Computed values

RPBE-D3//r2SCAN+rVV10 gives ZrCp(NMe2)3 adsorbed on hydroxylated monoclinic HfO2(001), with 7.6 bridging OH per nm² (molecularly adsorbed at 0.95 per nm²) (remark: not checked against measurements; at best metastable, as a reacted form is lower in r2SCAN+rVV10) an adsorption energy, defined as E(adsorbate/surface) − E(surface) − E(free adsorbate) of -1.02 eV.

r2SCAN+rVV10//rev-vdW-DF2 gives chd adsorbed on Ru(0001) precovered with 7.9 CO per nm² (1.02 nm² cell, chd: 1,3-cyclohexadiene) (remark: the same calculation in rev-vdW-DF2 missed its lab check on clean surfaces) an energy of adsorption (negative = exothermic) of -2.11 eV and an adsorption energy difference from the bare surface (positive if weaker) of 0.78 eV.

r2SCAN+rVV10//rev-vdW-DF2 gives MoOCl4 adsorbed on NH-precovered Mo(321) with 10.8 NH per nm² (1.11 nm² of surface per periodic cell) (remark: the same calculation in rev-vdW-DF2 missed its lab check on clean surfaces; the layer rearranges into a higher form than its reference, and a lower one may exist; a pose with a barely broken bond is lower; an adsorbed state may be short-lived) an energy of adsorption (negative = exothermic) of -4.63 eV.

r2SCAN+rVV10 predicts that RuO4 adsorbed on hydroxylated β-Ga2O3(010), with 5.8 terminal OH and 5.8 bridging OH per nm² (coverage 0.73 per nm², intact) (remark: not checked against measurements) has an adsorption energy, defined as E(adsorbate/surface) − E(surface) − E(free adsorbate) of -0.78 eV.

ωB97M-V//r2SCAN+rVV10 gives MeOH adsorbed on fluorinated α-Al2O3(0001), with 5.1 terminal F and 5.1 bridging F per nm² (molecularly adsorbed at 0.73 per nm²) (remark: not checked against measurements; a bond of the surface opens) an adsorption energy, defined as E(adsorbate/surface) − E(surface) − E(free adsorbate) of -1.59 eV.